[DFT-r2SCAN] CaPtGa (space group P213): bulk modulus = 65 GPa